DFT results

- Ti4Cu2O (space group Fd-3m), Cr substituting for Ti (6-fold site), 1 in 16: DFT (r2SCAN) energy of substitution 1.26 eV
- ordered Mg<sub>0.25</sub>Zn<sub>0.75</sub>O (space group Cc, #9), gallium substitutional on zinc (GaZn) (site 3 of 3), 1 in every 12 substituted: DFT-PBEsol energy of substitution -0.18 eV
- Ba<sub>3</sub>Sr<sub>4</sub>O<sub>7</sub> (space group Immm, #71), lead substitutional on strontium (PbSr) (site 2 of 2), 1 in every 8 substituted: PET-MAD-S 1.6+D3(BJ) (machine-learned potential) energy of substitution 3.66 eV
- Ti<sub>4</sub>NiCu (space group P4/mmm, #123), zinc substitutional on nickel (ZnNi), 1 in every 4 substituted: MACE-MPA-0 (machine-learned potential) energy of substitution 0.67 eV
- SrYCuS<sub>3</sub> (space group Cmcm, #63), phosphorus substitutional on sulfur (PS) (5-fold site), 1 in every 18 substituted: hybrid DFT (HSE06) (remark: doubtful: it includes the strain energy of another functional's geometry) energy of substitution 3.26 eV
- In<sub>3</sub>Ga<sub>3</sub>PSb<sub>5</sub> (space group Cm, #8), lead substitutional on indium (PbIn) (next to 1 P and 3 Sb), 1 in every 9 substituted: optB88-vdW (remark: doubtful: it includes the strain energy of another functional's geometry) energy of substitution 0.68 eV
- SnGeTe3, In substituting for Ge in a sheet, 1 in 6: hybrid DFT (HSE06) energy of substitution -0.01 eV
- Ga<sub>7</sub>Te<sub>10</sub> (space group R32, #155), lithium substitutional on gallium (LiGa) (site 2 of 3), 1 in every 14 substituted: SevenNet-0 (machine-learned potential) energy of substitution -0.57 eV
- TaSi2 (space group P3112), Be substituting for Si, 1 in 18: r2SCAN+SOC energy of substitution 0.42 eV
- A15 Nb<sub>3</sub>Rh, nickel substitutional on rhodium (NiRh), 1 in every 8 substituted: DFT-PBEsol energy of substitution 0.88 eV
- Pt3Al (space group I4/mcm), Ru substituting for Al, 1 in 8: TM (remark: doubtful: it includes the strain energy of another functional's geometry) energy of substitution 3.57 eV
- Ca<sub>2</sub>Mg<sub>3</sub>Ga (space group R-3m, #166), tin substitutional on gallium (SnGa), 1 in every 4 substituted: DFT-PBEsol energy of substitution -0.56 eV
- Nb3WSi2C6 (space group P3m1), Ta substituting for Nb (site 1 of 3), 1 in 9: TPSS (remark: doubtful: it includes the strain energy of another functional's geometry) energy of substitution -0.36 eV
- Ag<sub>2</sub>SnGeBr<sub>6</sub> (space group R3, #146), sulfur substitutional on bromine (SBr) (site 1 of 2), 1 in every 18 substituted: optB88-vdW (remark: doubtful: it includes the strain energy of another functional's geometry) energy of substitution 1.06 eV
- Y<sub>2</sub>ZrO<sub>5</sub> (space group C2/c, #15), nitrogen substitutional on oxygen (NO) (site 3 of 3), 1 in every 20 substituted: DFT (r2SCAN) energy of substitution 5.40 eV
- ZrTiSn (space group P4/nmm, #129), sodium substitutional on zirconium (NaZr), 1 in every 8 substituted: r2SCAN+rVV10+SOC (remark: doubtful: it includes the strain energy of another functional's geometry) energy of substitution 2.01 eV
- Zr3AlN (space group Cmcm), Sc substituting for Zr (15-fold site), 1 in 18: r2SCAN+SOC energy of substitution 0.11 eV
- TiWMo2Co12 (space group No. 187), Re dopant on a Mo site, 1 in 6: r2SCAN+rVV10+SOC energy of substitution 0.09 eV
- Ba2Ir3O9 (space group I23), Sb substituting for Ir, 1 in 6: MACE-MPA-0 (machine-learned potential) energy of substitution -2.06 eV
- In<sub>4</sub>AlPAs<sub>4</sub> (space group I-4m2, #119), tin substitutional on indium (SnIn) (next to 2 As and 2 P), 1 in every 12 substituted: vdW-DF2 (remark: doubtful: it includes the strain energy of another functional's geometry) energy of substitution 0.73 eV
- Hf<sub>2</sub>ZrSnSe<sub>8</sub> (space group P3m1, #156), antimony substitutional on selenium (SbSe) (site 2 of 8), 1 in every 24 substituted: PET-MAD-S 1.6 (machine-learned potential) (remark: doubtful: it includes the strain energy of another functional's geometry) energy of substitution 2.65 eV
- rhombohedral barium titanate (space group R3m, #160), magnesium substitutional on barium (MgBa), 1 in every 9 substituted: BEEF-vdW (remark: doubtful: it includes the strain energy of another functional's geometry) energy of substitution 2.71 eV
- Ni<sub>3</sub>InSn<sub>2</sub> (space group P6/mmm, #191), lead substitutional on indium (PbIn), 1 in every 6 substituted: hybrid DFT (HSE06) energy of substitution 0.73 eV
- beta-yttrium disilicate, sodium substitutional on yttrium (NaY), 1 in every 6 substituted: DFT (r2SCAN) energy of substitution 10.15 eV
- YOCl (space group R-3m), S substituting for Cl, 1 in 8: HSE06+D3(BJ) (remark: doubtful: it includes the strain energy of another functional's geometry) energy of substitution 3.35 eV
- Sr<sub>3</sub>NbTi<sub>2</sub>O<sub>9</sub> (space group P-3m1, #164), chlorine substitutional on oxygen (ClO) (next to 2 Ti), 1 in every 27 substituted: hybrid DFT (HSE06) energy of substitution 4.03 eV
- Hf2ZrTaS8 (space group P2/m), La substituting for Hf (site 1 of 2), 1 in 4: r2SCAN+D3(BJ) energy of substitution 1.35 eV
- orthorhombic tin monosulfide (space group Pnma, #62), iridium substitutional on tin (IrSn), 1 in every 16 substituted: DFT (LDA) (remark: doubtful: it includes the strain energy of another functional's geometry) energy of substitution 2.45 eV
- alpha-PbO2-type GeO2 (space group Pbcn), Be substituting for Ge, 1 in 16: DFT (r2SCAN) energy of substitution 2.93 eV
- AgAl<sub>3</sub>As<sub>2</sub>Te<sub>2</sub> (space group P-4m2, #115), iodine substitutional on tellurium (ITe), 1 in every 8 substituted: BLYP (remark: doubtful: it includes the strain energy of another functional's geometry) energy of substitution 1.22 eV
- Ag<sub>2</sub>FeSnSe<sub>4</sub> (space group Pmn2<sub>1</sub>, #31), lead substitutional on tin (PbSn), 1 in every 4 substituted: MACE-MPA-0 (machine-learned potential) energy of substitution 0.26 eV
- niobium gallium carbide MAX phase (space group P6<sub>3</sub>/mmc, #194), cadmium substitutional on gallium (CdGa), 1 in every 8 substituted: hybrid DFT (HSE06) energy of substitution 1.13 eV